Ag2CdSnSTe3 in Cm (-3% uniaxial strain along [010]) was studied in DFT-LDA, where its calculated band gap equals 0.0 eV. PbSnS2 in R-3m was studied in HSE, where its calculated band gap equals 0.2 eV. In the lab, PbSnS2 (Pnma) shows an optical gap of 1.05 eV. FrInTe2 in P63/mmc was studied in WC, where its calculated band gap equals 0.4 eV. Within OFR2, Cd3STe2 in C2 (same cell size and shape as Hg3STe2) is found to have a calculated band gap of 0.0 eV. Within vdW-DF3-opt2, Zn3MoN4 in Pmn21 ((001) in-plane biaxial strain of -3%) is found to have a calculated band gap of 2.1 eV. Sn2Si3 in Cm was studied in LAK, where its calculated band gap equals 0.3 eV. YCuOS in R-3m was studied in r2SCAN50, where its calculated band gap equals 5.6 eV. Within TASK, ZnV2O4 in Fd-3m (remark: not the ground state) is found to have a calculated band gap of 0.0 eV.